First-principles data

r2SCAN run on Al adatom on Al/Sc-terminated C15 Al2Sc(110), ideal bulk truncation, energetically most favorable termination (remark: not checked against measurements; uses lower magnetic states in which it wasn't relaxed; this ideal face wouldn't be stable in equilibrium) finished: harmonic TST attempt frequency for the [-110] hop = 20 THz, absolute value of the imaginary vibrational frequency at the transition state, along [-110] = 2.1 THz
r2SCAN run on Cu surface vacancy on C2/m CuAl(20-1) with Al/Cu termination, ideal cut, cell with β = 125° (remark: not checked against measurements; a lower path may exist; a lower form of the defect may exist; another, rearranged cut of this plane is lower; this ideal face wouldn't be stable in equilibrium) finished: harmonic TST attempt frequency for the [0-10] hop = 30 THz, absolute value of the imaginary vibrational frequency at the transition state, along [0-10] = 1.7 THz
r2SCAN run on surface V_Si on HfSi(001) (FeB prototype, Hf/Si termination), ideal bulk truncation, energetically most favorable termination (remark: not checked against measurements; uses lower magnetic states in which it wasn't relaxed; this ideal face wouldn't be stable in equilibrium) finished: harmonic TST attempt frequency for the [010] hop = 100 THz, absolute value of the imaginary vibrational frequency at the transition state, along [010] = 3.6 THz
r2SCAN run on Si adatom on the Ca/Si-terminated (001) surface of CrB-type CaSi, ideal bulk-truncated surface (remark: not checked against measurements; a lower path may exist; uses lower magnetic states in which it wasn't relaxed; this ideal face wouldn't be stable in equilibrium) finished: ν0 across [100] from the Vineyard formula = 23 THz, magnitude of the imaginary mode frequency at the saddle point for the hop across [100] = 3.3 THz
r2SCAN run on Si vacancy on the Si-terminated (111) surface of CsCl-type RuSi, ideal bulk truncation, energetically most favorable termination (remark: not checked against measurements; this ideal face wouldn't be stable in equilibrium) finished: HTST prefactor = 210 THz, absolute value of the transition-state imaginary frequency = 2.8 THz
r2SCAN run on Cu vacancy on Al-terminated D513 Cu2Al3(0001), ideal bulk-truncated surface (remark: not checked against measurements; its lowest form is Al vacancy plus Al on Cu's site; a lower path may exist; another, rearranged cut of this plane is lower; this ideal face wouldn't be stable in equilibrium) finished: HTST prefactor = 500 THz, absolute value of the transition-state imaginary frequency = 2.6 THz
r2SCAN run on the Si vacancy on Ni/Si-terminated δ-Ni2Si(001), ideal cut, lowest-energy termination (remark: not checked against measurements; its lowest form is Si vacancy plus Ni vacancy plus Ni adatom; a lower form of the defect may exist; may not be converged with the cell's size; this ideal face wouldn't be stable in equilibrium) finished: harmonic TST attempt frequency for the [010] hop = 120 THz, absolute value of the imaginary vibrational frequency at the transition state, along [010] = 2.0 THz
r2SCAN run on Si adatom on Ni/Si-terminated fluorite NiSi2(110), ideal bulk-truncated surface (remark: not checked against measurements; this ideal face wouldn't be stable in equilibrium) finished: ν0 across [-110] from the Vineyard formula = 8.3 THz, magnitude of the imaginary mode frequency at the saddle point for the hop across [-110] = 3.5 THz
r2SCAN run on Mo vacancy on Mo/Si-terminated A15 Mo3Si(211), ideal bulk truncation, energetically most favorable termination (remark: not checked against measurements; a lower path may exist; this ideal face wouldn't be stable in equilibrium) finished: harmonic TST attempt frequency for the [01-1] hop = 13 THz, absolute value of the imaginary vibrational frequency at the transition state, along [01-1] = 2.6 THz
r2SCAN run on Rh adatom on RhSi(001) (MnP-type, Si-terminated), ideal bulk truncation, energetically most favorable termination (remark: not checked against measurements; its lowest form is Si vacancy plus Si adatom plus Rh adatom; a lower path may exist; may depend on the cell's size; this ideal face wouldn't be stable in equilibrium) finished: ν0 across [010] from the Vineyard formula = 62 THz, magnitude of the imaginary mode frequency at the saddle point for the hop across [010] = 1.8 THz
r2SCAN run on V_Si at the Y-terminated (010) surface of CrB-type YSi, ideal bulk truncation, energetically most favorable termination (remark: not checked against measurements; uses lower magnetic states in which it wasn't relaxed; this ideal face wouldn't be stable in equilibrium) finished: ν0 across [001] from the Vineyard formula = 33 THz, magnitude of the imaginary mode frequency at the saddle point for the hop across [001] = 2.6 THz
r2SCAN run on the Si vacancy on Si/Zr-terminated CrB-type ZrSi(001), ideal cut (remark: not checked against measurements; may depend on the cell's size; uses lower magnetic states in which it wasn't relaxed; this ideal face wouldn't be stable in equilibrium) finished: ν0 across [100] from the Vineyard formula = 120 THz, magnitude of the imaginary mode frequency at the saddle point for the hop across [100] = 3.4 THz